Calculated properties

* amorphous SiO2 with 4.1 OH per nm², Al atom (in AlCl2; bonded to 2 Cl, and to 2 O of the surface) of the adsorbed product of the step O-H* + AlCl3 → O-AlCl2* + HCl, coverage 0.69 per nm²: r²SCAN+rVV10 (remark: one small patch, and a learned potential made the glass; the surface is metastable, as it has a lower form; the product may have lower forms) minimum Al–Cl bond length 2.09 Å, longest Al–Cl bond length 2.14 Å, length of the shortest bond from aluminum to surface oxygen 1.72 Å, distance from Al to the farthest surface O atom bonded to it 1.89 Å, z − z(top heavy atom of the adsorbate-free surface) 0.7 Å